With HSE06 on r2SCAN geometries, we obtain for a Ga atom (neighbours O at 1.82, 1.83, 1.86 and 1.90 Å; nearest metal Ga at 3.10 Å; 4.42 Å from the defect) at an O vacancy holding one H (charge 0; as H on metal; the missing O was bonded to 2 Ga and 1 Zn; nearest metals Ga at 1.6 Å, Ga at 1.9 Å, Zn at 2.5 Å, Zn at 3.0 Å and Zn at 3.3 Å) in gallium zinc oxide (amorphous, 1 Ga per 1 Zn) (remark: not checked against measurements; a learned potential made the glass; this method's Ga and In couplings were 30 to 70% too small in two measured radicals; the isotropic part lacks core polarization; this form is never the stable one in HSE06) a ⁶⁹Ga Fermi-contact hyperfine constant of 20.5 MHz, a principal value of A(⁶⁹Ga) with the smallest magnitude of 19.2 MHz, a ⁶⁹Ga HFC tensor principal value of intermediate magnitude of 19.5 MHz and a largest-magnitude principal value of the ⁶⁹Ga hyperfine tensor of 22.8 MHz.
With LAK on r2SCAN geometries, we obtain for a Ga atom (neighbours O at 1.87, 1.94, 2.00, 2.00 and 2.03 Å; nearest metal Ga at 2.95 Å; 1.85 Å from the defect) at an O vacancy (charge +1; the missing O was bonded to 3 Ga; nearest metals Ga at 1.8 Å, Ga at 1.9 Å, Ga at 2.1 Å, Zn at 2.7 Å and Ga at 3.6 Å) in amorphous mixed oxide of indium, gallium and zinc in the atomic proportions 1:2:1 (remark: not checked against measurements; a learned potential made the glass; the isotropic part lacks core polarization; this form is never the stable one in HSE06) a ⁶⁹Ga Fermi-contact hyperfine constant of 24.2 MHz, a principal value of A(⁶⁹Ga) with the smallest magnitude of 11.3 MHz, a ⁶⁹Ga HFC tensor principal value of intermediate magnitude of 13.3 MHz and a largest-magnitude principal value of the ⁶⁹Ga hyperfine tensor of 48.0 MHz.
Calculations on a Ga atom (neighbours O at 1.84, 1.85 and 1.89 Å; nearest metal Ga at 3.17 Å; 3.75 Å from the defect) with the most spin in its sphere at an O vacancy holding two H (charge +1; as one H on metal and a hydroxyl; the missing O was bonded to 3 Ga; nearest metals Ga at 2.0 Å, Ga at 2.2 Å, Ga at 2.6 Å, Ga at 2.7 Å and Ga at 2.9 Å) in amorphous Ga2O3 with LAK on r2SCAN geometries (remark: not checked against measurements; a learned potential made the glass; the isotropic part lacks core polarization; this form is never the stable one in HSE06) yield a ⁶⁹Ga Fermi-contact hyperfine constant of 2948 MHz, a principal value of A(⁶⁹Ga) with the smallest magnitude of 2862 MHz, a ⁶⁹Ga HFC tensor principal value of intermediate magnitude of 2863 MHz and a largest-magnitude principal value of the ⁶⁹Ga hyperfine tensor of 3120 MHz.
Calculations on a Ga atom (neighbours O at 1.82, 1.84, 1.86 and 1.97 Å; nearest metal Ga at 3.08 Å; 4.47 Å from the defect) at an O vacancy holding one H (charge 0; as H on metal; the missing O was bonded to 3 Ga; nearest metals Ga at 1.8 Å, Ga at 2.0 Å, Ga at 2.1 Å, Ga at 3.2 Å and Ga at 3.4 Å) in gallium zinc oxide (amorphous, 5 Ga per 1 Zn) with LAK on r2SCAN geometries (remark: not checked against measurements; a learned potential made the glass; it may ionize in a larger cell; the isotropic part lacks core polarization; this form is never the stable one in HSE06) yield a ⁶⁹Ga Fermi-contact hyperfine constant of 196 MHz, a principal value of A(⁶⁹Ga) with the smallest magnitude of 193 MHz, a ⁶⁹Ga HFC tensor principal value of intermediate magnitude of 193 MHz and a largest-magnitude principal value of the ⁶⁹Ga hyperfine tensor of 203 MHz.
Calculations on a Ga atom (neighbours O at 1.79, 1.83 and 1.87 Å; nearest metal Ga at 2.73 Å; 1.84 Å from the defect) with the most spin in its sphere at an O vacancy (charge +1; the missing O was bonded to 2 In and 2 Ga; nearest metals Ga at 1.8 Å, Ga at 1.9 Å, In at 2.2 Å, In at 2.4 Å and Ga at 3.5 Å) in amorphous In-Ga-Zn oxide (In:Ga:Zn = 3:2:1) with LAK on r2SCAN geometries (remark: not checked against measurements; a learned potential made the glass; the isotropic part lacks core polarization; this form is never the stable one in HSE06) yield a ⁶⁹Ga Fermi-contact hyperfine constant of 744 MHz, a principal value of A(⁶⁹Ga) with the smallest magnitude of 680 MHz, a ⁶⁹Ga HFC tensor principal value of intermediate magnitude of 686 MHz and a largest-magnitude principal value of the ⁶⁹Ga hyperfine tensor of 865 MHz.
Calculations on a Ga atom (neighbours O at 1.81, 1.83 and 1.86 Å; nearest metal Zn at 2.82 Å; 1.77 Å from the defect) with the most spin in its sphere at an O vacancy (charge +1; the missing O was bonded to 2 Ga and 1 Zn; nearest metals Ga at 1.8 Å, Ga at 1.8 Å, Zn at 2.1 Å, Ga at 2.9 Å and Zn at 3.5 Å) in amorphous mixed oxide of indium, gallium and zinc in the atomic proportions 1:3:2 with HSE06 on r2SCAN geometries (remark: not checked against measurements; a learned potential made the glass; this method's Ga and In couplings were 30 to 70% too small in two measured radicals; the isotropic part lacks core polarization; this form is never the stable one in HSE06) yield a ⁶⁹Ga Fermi-contact hyperfine constant of 937 MHz, a principal value of A(⁶⁹Ga) with the smallest magnitude of 880 MHz, a ⁶⁹Ga HFC tensor principal value of intermediate magnitude of 886 MHz and a largest-magnitude principal value of the ⁶⁹Ga hyperfine tensor of 1044 MHz.
With LAK on r2SCAN geometries, we obtain for a Ga atom (neighbours O at 1.81, 1.82, 1.84 and 1.87 Å; nearest metal Ga at 3.04 Å; 6.08 Å from the defect) at an O vacancy holding one H (charge 0; as H on metal; the missing O was bonded to 3 Ga; nearest metals Ga at 1.5 Å, Ga at 2.0 Å, Ga at 2.7 Å, Zn at 2.8 Å and Zn at 3.4 Å) in gallium zinc oxide (amorphous, 2 Ga per 1 Zn) (remark: not checked against measurements; a learned potential made the glass; the isotropic part lacks core polarization; this form is never the stable one in HSE06) a ⁶⁹Ga Fermi-contact hyperfine constant of 73.4 MHz, a principal value of A(⁶⁹Ga) with the smallest magnitude of 70.0 MHz, a ⁶⁹Ga HFC tensor principal value of intermediate magnitude of 70.5 MHz and a largest-magnitude principal value of the ⁶⁹Ga hyperfine tensor of 79.5 MHz.
Calculations on a Ga atom (neighbours O at 1.81, 1.84 and 1.87 Å; nearest metal Ga at 2.87 Å; 1.84 Å from the defect) with the most spin in its sphere at an O vacancy (charge +1; the missing O was bonded to 1 In, 2 Ga and 1 Zn; nearest metals Ga at 1.8 Å, Zn at 2.1 Å, In at 2.3 Å, Ga at 2.3 Å and Ga at 3.4 Å) in amorphous InGaZnO4 with HSE06 on r2SCAN geometries (remark: not checked against measurements; a learned potential made the glass; it may ionize in a larger cell; this method's Ga and In couplings were 30 to 70% too small in two measured radicals; the isotropic part lacks core polarization; this form is never the stable one in HSE06) yield a ⁶⁹Ga Fermi-contact hyperfine constant of 1647 MHz, a principal value of A(⁶⁹Ga) with the smallest magnitude of 1590 MHz, a ⁶⁹Ga HFC tensor principal value of intermediate magnitude of 1593 MHz and a largest-magnitude principal value of the ⁶⁹Ga hyperfine tensor of 1760 MHz.
Calculations on a Ga atom (neighbours O at 1.82, 1.83, 1.87 and 1.87 Å; nearest metal Zn at 2.95 Å; 4.27 Å from the defect) at an O vacancy (charge +1; the missing O was bonded to 1 Ga and 3 Zn; nearest metals Ga at 1.7 Å, Zn at 1.8 Å, Zn at 2.6 Å, Zn at 2.6 Å and Zn at 3.5 Å) in amorphous Ga-Zn oxide (Ga:Zn = 1:2) with LAK on r2SCAN geometries (remark: not checked against measurements; a learned potential made the glass; the isotropic part lacks core polarization; this form is never the stable one in HSE06) yield a ⁶⁹Ga Fermi-contact hyperfine constant of 46.2 MHz, a principal value of A(⁶⁹Ga) with the smallest magnitude of 43.4 MHz, a ⁶⁹Ga HFC tensor principal value of intermediate magnitude of 43.9 MHz and a largest-magnitude principal value of the ⁶⁹Ga hyperfine tensor of 51.2 MHz.
Calculations on a Ga atom (neighbours O at 1.81, 1.81 and 1.89 Å; nearest metal Zn at 2.68 Å; 1.83 Å from the defect) with the most spin in its sphere at an O vacancy (charge +1; the missing O was bonded to 2 Ga and 2 Zn; nearest metals Ga at 1.8 Å, Zn at 2.2 Å, Zn at 2.4 Å, Ga at 3.0 Å and Zn at 3.1 Å) in amorphous mixed oxide of indium, gallium and zinc in the atomic proportions 1:3:6 with r²SCAN (remark: not checked against measurements; a learned potential made the glass; it may ionize in a larger cell; this method's Ga and In couplings were 30 to 70% too small in two measured radicals; the isotropic part lacks core polarization; this form is never the stable one in HSE06) yield a ⁶⁹Ga Fermi-contact hyperfine constant of 1729 MHz, a principal value of A(⁶⁹Ga) with the smallest magnitude of 1662 MHz, a ⁶⁹Ga HFC tensor principal value of intermediate magnitude of 1666 MHz and a largest-magnitude principal value of the ⁶⁹Ga hyperfine tensor of 1859 MHz.
Calculations on a Ga atom (neighbours O at 1.84, 1.84 and 1.89 Å; nearest metal Zn at 2.91 Å; 1.83 Å from the defect) with the most spin in its sphere at an O vacancy (charge +1; the missing O was bonded to 2 Ga and 2 Zn; nearest metals Ga at 1.8 Å, Ga at 1.9 Å, Zn at 2.5 Å, Zn at 2.7 Å and Zn at 3.3 Å) in amorphous mixed oxide of indium, gallium and zinc in the atomic proportions 1:1:4 with LAK on r2SCAN geometries (remark: not checked against measurements; a learned potential made the glass; it may ionize in a larger cell; the isotropic part lacks core polarization; this form is never the stable one in HSE06) yield a ⁶⁹Ga Fermi-contact hyperfine constant of 2125 MHz, a principal value of A(⁶⁹Ga) with the smallest magnitude of 2061 MHz, a ⁶⁹Ga HFC tensor principal value of intermediate magnitude of 2064 MHz and a largest-magnitude principal value of the ⁶⁹Ga hyperfine tensor of 2251 MHz.
With r²SCAN, we obtain for a Ga atom (neighbours O at 1.82, 1.83 and 1.91 Å; nearest metal Zn at 2.52 Å; 4.7 Å from the defect) with the most spin in its sphere at an O vacancy holding one H (charge 0; as H on metal; the missing O was bonded to 1 Ga and 3 Zn; nearest metals Ga at 1.7 Å, Zn at 2.2 Å, Zn at 2.3 Å, Zn at 2.7 Å and Zn at 3.3 Å) in gallium zinc oxide (amorphous, 1 Ga per 5 Zn) (remark: not checked against measurements; a learned potential made the glass; it may ionize in a larger cell; this method's Ga and In couplings were 30 to 70% too small in two measured radicals; the isotropic part lacks core polarization; this form is never the stable one in HSE06) a ⁶⁹Ga Fermi-contact hyperfine constant of 1673 MHz, a principal value of A(⁶⁹Ga) with the smallest magnitude of 1603 MHz, a ⁶⁹Ga HFC tensor principal value of intermediate magnitude of 1606 MHz and a largest-magnitude principal value of the ⁶⁹Ga hyperfine tensor of 1809 MHz.
Calculations on a Ga atom (neighbours O at 1.81, 1.85, 1.85 and 1.92 Å; nearest metal Zn at 2.75 Å; 3.08 Å from the defect) at interstitial H (charge 0; as H on metal; nearest metals Zn at 1.8 Å, In at 2.4 Å, Ga at 2.7 Å, In at 3.0 Å and Ga at 3.1 Å) in amorphous mixed oxide of indium, gallium and zinc in the atomic proportions 10:1:1 with LAK on r2SCAN geometries (remark: a learned potential made the glass; the isotropic part lacks core polarization; this form is never the stable one in HSE06) yield a ⁶⁹Ga Fermi-contact hyperfine constant of -46.0 MHz, a principal value of A(⁶⁹Ga) with the smallest magnitude of -44.0 MHz, a ⁶⁹Ga HFC tensor principal value of intermediate magnitude of -46.5 MHz and a largest-magnitude principal value of the ⁶⁹Ga hyperfine tensor of -47.4 MHz.
With r²SCAN, we obtain for a Ga atom (neighbours O at 1.84, 1.88, 1.92 and 1.92 Å; nearest metal Ga at 2.99 Å; 1.81 Å from the defect) at an O vacancy (charge +1; the missing O was bonded to 3 Ga; nearest metals Ga at 1.8 Å, Ga at 1.8 Å, Ga at 2.1 Å, Ga at 3.6 Å and Ga at 3.7 Å) in indium gallium oxide (amorphous, 1 In per 5 Ga) (remark: not checked against measurements; a learned potential made the glass; this method's Ga and In couplings were 30 to 70% too small in two measured radicals; the isotropic part lacks core polarization; this form is never the stable one in HSE06) a ⁶⁹Ga Fermi-contact hyperfine constant of 154 MHz, a principal value of A(⁶⁹Ga) with the smallest magnitude of 145 MHz, a ⁶⁹Ga HFC tensor principal value of intermediate magnitude of 146 MHz and a largest-magnitude principal value of the ⁶⁹Ga hyperfine tensor of 170 MHz.
Calculations on a Ga atom (neighbours O at 1.81, 1.83 and 1.87 Å; nearest metal Zn at 2.77 Å; 1.87 Å from the defect) with the most spin in its sphere at an O vacancy (charge +1; the missing O was bonded to 1 In, 1 Ga and 2 Zn; nearest metals Ga at 1.9 Å, Zn at 1.9 Å, In at 2.1 Å, Zn at 2.4 Å and In at 3.3 Å) in amorphous mixed oxide of indium, gallium and zinc in the atomic proportions 1:1:2 with LAK on r2SCAN geometries (remark: not checked against measurements; a learned potential made the glass; it may ionize in a larger cell; the isotropic part lacks core polarization; this form is never the stable one in HSE06) yield a ⁶⁹Ga Fermi-contact hyperfine constant of 1036 MHz, a principal value of A(⁶⁹Ga) with the smallest magnitude of 976 MHz, a ⁶⁹Ga HFC tensor principal value of intermediate magnitude of 979 MHz and a largest-magnitude principal value of the ⁶⁹Ga hyperfine tensor of 1153 MHz.
With LAK on r2SCAN geometries, we obtain for a Ga atom (neighbours O at 1.84, 1.94, 1.95 and 1.97 Å; nearest metal Ga at 2.68 Å; 1.86 Å from the defect) at an O vacancy (charge +1; the missing O was bonded to 3 Ga; nearest metals Ga at 1.6 Å, Ga at 1.9 Å, Ga at 2.2 Å, In at 3.2 Å and Ga at 3.7 Å) in indium gallium oxide (amorphous, 1 In per 2 Ga) (remark: not checked against measurements; a learned potential made the glass; the isotropic part lacks core polarization; this form is never the stable one in HSE06) a ⁶⁹Ga Fermi-contact hyperfine constant of 687 MHz, a principal value of A(⁶⁹Ga) with the smallest magnitude of 646 MHz, a ⁶⁹Ga HFC tensor principal value of intermediate magnitude of 647 MHz and a largest-magnitude principal value of the ⁶⁹Ga hyperfine tensor of 768 MHz.